[transition-state theory on ωB97M-V//r2SCAN+rVV10] amorphous HfO2 with 6.7 OH per nm², reaction O-[C6H12BO2]* + HfCl4 → O-HfCl3* + [C6H12BO2]Cl at a full inhibitor layer of pinacolborane (bound by HBpin + H* → BC6H12O2* + H2; 3.3 per nm²), 1.19 nm² cell, gas at 10 Pa (remark: not checked against measurements; a surface atom is drawn up, over an unknown barrier; an unconfirmed saddle; includes a rearrangement of the surface; one patch of a glass that a learned potential made; other bonds change too; the top may be a constrained point on the way into the layer; with estimated vibrations): log10 of the net rate per site in s⁻¹ at 150 °C, ignoring competing reactions = -12.9, log10 of the net rate per site in s⁻¹ at 250 °C, ignoring competing reactions = -10.7, log10 of the net rate per site in s⁻¹ at 350 °C, ignoring competing reactions = -9.1
[transition-state theory on HSE06-D3(BJ)//r2SCAN+rVV10] amorphous Al2O3 with 7.2 OH per nm², reaction [C4H10O3P]* + Mo(PhEt)2 → [C4H10O3P]Mo(PhEt)* + PhEt (Mo(PhEt)2 = bis(ethylbenzene)molybdenum) at a full inhibitor layer of butylphosphonic acid (bound by BuPO3H2 + OH* → PC4H10O3* + H2O; 5.4 per nm²), less one molecule per cell,, 1.11 nm² cell, gas at 10 Pa (remark: not checked against measurements; crowded by its periodic images; from a constrained structure, not a true saddle; one patch of a glass that a learned potential made; the products lie above the transition state; the reference layer relaxed to a lower form; the separated products may be too high; the slab has a lower form; with estimated vibrations): log10 of the net rate per site in s⁻¹ at 150 °C, ignoring competing reactions = -22.9
[transition-state theory on r2SCAN+rVV10] clean Cu(111), reaction [C2H2N3]* + Ru(tmm)(CO)3 → [C2H2N3]Ru(tmm)(CO)2* + CO (Ru(tmm)(CO)3 = tricarbonyl(trimethylenemethane)ruthenium) at a full inhibitor layer of 1,2,4-triazole (bound by triazole → C2H2N3* + ½ H2; 5.4 per nm²), less one molecule per cell,, 1.48 nm² cell, gas at 10 Pa (remark: not checked against measurements; a spectator ligand has slipped on or left its metal; an unconfirmed saddle; its electronic state is in doubt; the top may be a constrained point on the way into the layer; with estimated vibrations): log10 of the net rate per site in s⁻¹ at 150 °C, ignoring competing reactions = -13.2, log10 of the net rate per site in s⁻¹ at 250 °C, ignoring competing reactions = -10.9, log10 of the net rate per site in s⁻¹ at 350 °C, ignoring competing reactions = -9.3
[transition-state theory on optB88-vdW//r2SCAN+rVV10] clean (100) surface of TiN, reaction MoCl5 → MoCl4* + Cl* at a full inhibitor layer of ethanethiol (bound by EtSH → C2H5S* + ½ H2; 5.0 per nm²), less one molecule per cell,, 1.78 nm² cell, gas at 10 Pa (remark: not checked against measurements; from a constrained structure, not a true saddle; the product can fall back, so it assumes a further step that takes 1 s; with estimated vibrations): log10 of the net rate per site in s⁻¹ at 250 °C, ignoring competing reactions = -2.0, log10 of the net rate per site in s⁻¹ at 400 °C, ignoring competing reactions = -1.5, log10 of the net rate per site in s⁻¹ at 550 °C, ignoring competing reactions = -1.1
[transition-state theory on r2SCAN+rVV10] bare c-TaN(100) (distorted), reaction [C4H12NSi]* + Ta(NMe2)5 → NMe2* + [C4H12NSi]Ta(NMe2)4* (Ta(NMe2)5 = pentakis(dimethylamido)tantalum) at a full inhibitor layer of bis(dimethylamino)dimethylsilane (bound by SiMe2(NMe2)2 → SiC4H12N* + C2H6N*; 1.3 per nm²), 1.54 nm² cell, gas at 10 Pa (remark: not checked against measurements; from a constrained structure, not a true saddle; its electronic state is in doubt; the final products' energy is unknown; the ideal slab's distortion is peculiar to this cell; with estimated vibrations): log10 of the net rate per site in s⁻¹ at 150 °C, ignoring competing reactions = -61.5, log10 of the net rate per site in s⁻¹ at 250 °C, ignoring competing reactions = -50.8, log10 of the net rate per site in s⁻¹ at 350 °C, ignoring competing reactions = -43.6
[transition-state theory on r2SCAN+rVV10] clean W(110), reaction ZrCp(NMe2)3 → C11H22N3Zr* + H* (by C-H scission; ZrCp(NMe2)3 = (cyclopentadienyl)tris(dimethylamido)zirconium) at a full inhibitor layer of (dimethylamino)trimethylsilane (bound by SiMe3(NMe2) → SiC5H14N* + ½ H2; 2.0 per nm²), 1.48 nm² cell, gas at 10 Pa (remark: not checked against measurements; a product has no bond to the surface, and might desorb; assumes that the H is carried off; with estimated vibrations): log10 of the net rate per site in s⁻¹ at 150 °C, ignoring competing reactions = -14.4, log10 of the net rate per site in s⁻¹ at 250 °C, ignoring competing reactions = -13.0, log10 of the net rate per site in s⁻¹ at 350 °C, ignoring competing reactions = -12.0
[transition-state theory on rev-vdW-DF2//r2SCAN+rVV10] non-crystalline SiO2 with 4.1 surface OH groups per square nanometer, reaction RuCpEt(CO)2 → Ru(C5H5)Et(CO)* + CO (RuCpEt(CO)2 = dicarbonyl(cyclopentadienyl)(ethyl)ruthenium) at a full inhibitor layer of acetic acid (bound by AcOH + OH* → C2H3O2* + H2O; 3.4 per nm²), less one molecule per cell,, 1.45 nm² cell, gas at 10 Pa (remark: not checked against measurements; an unconfirmed saddle; one patch of a glass that a learned potential made; the separated products may be too high; the slab has a lower form; with estimated vibrations): log10 of the net rate per site in s⁻¹ at 150 °C, ignoring competing reactions = -21.3, log10 of the net rate per site in s⁻¹ at 250 °C, ignoring competing reactions = -17.4, log10 of the net rate per site in s⁻¹ at 350 °C, ignoring competing reactions = -14.8
[transition-state theory on optB88-vdW//r2SCAN+rVV10] hydroxyl-covered wurtzite ZnO(0001) (bridging OH coverage 5.6 nm⁻²), reaction O-[C3H9Si]* + Ru(EtCp)2 → O-Ru(EtCp)* + [C3H9Si]EtCp (Ru(EtCp)2 = bis(ethylcyclopentadienyl)ruthenium) at a full inhibitor layer of (dimethylamino)trimethylsilane (bound by SiMe3(NMe2) + H* → SiC3H9* + C2H7N; 2.8 per nm²), 1.44 nm² cell, gas at 10 Pa (remark: not checked against measurements; from a constrained structure, not a true saddle; the final products' energy is unknown; the polar slab has an unscreened field; with estimated vibrations): log10 of the net rate per site in s⁻¹ at 150 °C, ignoring competing reactions = -63.3, log10 of the net rate per site in s⁻¹ at 250 °C, ignoring competing reactions = -51.3, log10 of the net rate per site in s⁻¹ at 350 °C, ignoring competing reactions = -43.2
[transition-state theory on optB88-vdW//r2SCAN+rVV10] clean Ru(0001), reaction Co(CO)3(NO) → Co(CO)2(NO)* + CO*, 1.01 nm² cell, gas at 10 Pa (remark: r2SCAN+rVV10 missed its lab check on sticking probabilities; the product can fall back, so it assumes a further step that takes 1 s; the saddle may be that of another motion): log10 of the net rate per site in s⁻¹ at 150 °C, ignoring competing reactions = 3.3, log10 of the net rate per site in s⁻¹ at 250 °C, ignoring competing reactions = 3.0, log10 of the net rate per site in s⁻¹ at 350 °C, ignoring competing reactions = 2.7, log10 of the net rate per site in s⁻¹ at 450 °C, ignoring competing reactions = 2.5
[transition-state theory on rev-vdW-DF2//r2SCAN+rVV10] (2×1)-O/Mo(110) with 1/2 ML of O at 3-fold sites, reaction HfCp(NMe2)3 → Hf(NMe2)3* + C5H5* (HfCp(NMe2)3 = (cyclopentadienyl)tris(dimethylamido)hafnium), 1.12 nm² cell, gas at 10 Pa (remark: this method missed its lab check on sticking probabilities; a higher saddle may lie on the way; crowded by its periodic images; the product can fall back, so it assumes a further step that takes 1 s; the saddle may be that of another motion; with estimated vibrations): log10 of the net rate per site in s⁻¹ at 150 °C, ignoring competing reactions = -1.7, log10 of the net rate per site in s⁻¹ at 250 °C, ignoring competing reactions = -2.2, log10 of the net rate per site in s⁻¹ at 350 °C, ignoring competing reactions = -2.6, log10 of the net rate per site in s⁻¹ at 450 °C, ignoring competing reactions = -3.7
[transition-state theory on r2SCAN+rVV10] amorphous InGaZnO4 with 6.9 OH per nm², reaction O-H* + Hf(MeCp)2Me(OMe) → O-Hf(MeCp)2(OMe)* + CH4 (Hf(MeCp)2Me(OMe) = methoxo(methyl)bis(methylcyclopentadienyl)hafnium), 1.16 nm² cell, gas at 10 Pa (remark: this method missed its lab check on sticking probabilities; one patch of a glass that a learned potential made; the slab has a lower form): log10 of the net rate per site in s⁻¹ at 150 °C, ignoring competing reactions = 4.1, log10 of the net rate per site in s⁻¹ at 250 °C, ignoring competing reactions = 3.9, log10 of the net rate per site in s⁻¹ at 350 °C, ignoring competing reactions = 2.7, log10 of the net rate per site in s⁻¹ at 450 °C, ignoring competing reactions = 1.6
[transition-state theory on r2SCAN+rVV10] monoclinic ZrO2(-111), hydroxylated (4.5 bridging OH per nm²), reaction O-[C5H13O2Si]* + MoCl5 → O-MoCl4* + [C5H13O2Si]Cl* at a full inhibitor layer of trimethoxy(propyl)silane (bound by Si(nPr)(OMe)3 + H* → SiC5H13O2* + CH4O; 2.3 per nm²), less one molecule per cell,, 1.33 nm² cell, gas at 10 Pa (remark: not checked against measurements; an unconfirmed saddle; other bonds change too; the product can fall back, so it assumes a further step that takes 1 s; with estimated vibrations): log10 of the net rate per site in s⁻¹ at 250 °C, ignoring competing reactions = 4.0, log10 of the net rate per site in s⁻¹ at 400 °C, ignoring competing reactions = 3.6, log10 of the net rate per site in s⁻¹ at 550 °C, ignoring competing reactions = 1.0
[transition-state theory on HSE06-D3(BJ)//r2SCAN+rVV10] amorphous WO3 with a surface OH density of 4.1 per nm², a proxy for native tungsten oxide, with the product of O-H* + MoO2Br2 → O-MoO2Br* + HBr in place, reaction MoO2Br* + H2 → (MoO2Br·H2)* (with its H-H bond parted), 1.46 nm² cell, gas at 10 Pa (remark: not checked against measurements; a spin crossing wasn't calculated; one patch of a glass that a learned potential made; the path was followed in a higher electronic state; the product can fall back, so it assumes a further step that takes 1 s; with estimated vibrations): log10 of the net rate per site in s⁻¹ at 150 °C, ignoring competing reactions = -17.7, log10 of the net rate per site in s⁻¹ at 250 °C, ignoring competing reactions = -13.9, log10 of the net rate per site in s⁻¹ at 350 °C, ignoring competing reactions = -11.2, log10 of the net rate per site in s⁻¹ at 450 °C, ignoring competing reactions = -9.3
[transition-state theory on rev-vdW-DF2//r2SCAN+rVV10] native oxide of molybdenum, modeled as amorphous MoO3 with 4.1 OH per nm², reaction O-H* + MoO2Cl2 → O-MoO2Cl* + HCl at a full inhibitor layer of ethanol (bound by EtOH + OH* → C2H5O* + H2O; 3.4 per nm²), less one molecule per cell,, 1.46 nm² cell, gas at 10 Pa (remark: not checked against measurements; a structure isn't fully relaxed; from a constrained structure, not a true saddle; one patch of a glass that a learned potential made; with estimated vibrations): log10 of the net rate per site in s⁻¹ at 250 °C, ignoring competing reactions = -1.2, log10 of the net rate per site in s⁻¹ at 400 °C, ignoring competing reactions = -1.2, log10 of the net rate per site in s⁻¹ at 550 °C, ignoring competing reactions = -1.1
[transition-state theory on r2SCAN+rVV10] clean CoSi2(111) surface with Si-Co-Si trilayer termination, reaction [C4H9S]* + HfCl4 → Cl* + [C4H9S]HfCl3 at a full inhibitor layer of butanethiol (bound by BuSH → C4H9S* + H*; 3.6 per nm²), 1.10 nm² cell, gas at 10 Pa (remark: not checked against measurements; from a constrained structure, not a true saddle; with estimated vibrations): log10 of the net rate per site in s⁻¹ at 150 °C, ignoring competing reactions = -4.3, log10 of the net rate per site in s⁻¹ at 250 °C, ignoring competing reactions = -3.1, log10 of the net rate per site in s⁻¹ at 350 °C, ignoring competing reactions = -2.5
[transition-state theory on r2SCAN+rVV10] bare WC(0001), ending in W, reaction Ru(tmm)(CO)3 → C7H5O3Ru* + H* (by C-H scission; Ru(tmm)(CO)3 = tricarbonyl(trimethylenemethane)ruthenium), 0.88 nm² cell, gas at 10 Pa (remark: this method missed its lab check on sticking probabilities; the adsorbed molecule has a nearly broken bond; with estimated vibrations): log10 of the net rate per site in s⁻¹ at 150 °C, ignoring competing reactions = 4.2, log10 of the net rate per site in s⁻¹ at 250 °C, ignoring competing reactions = 4.2, log10 of the net rate per site in s⁻¹ at 350 °C, ignoring competing reactions = 4.1, log10 of the net rate per site in s⁻¹ at 450 °C, ignoring competing reactions = 4.1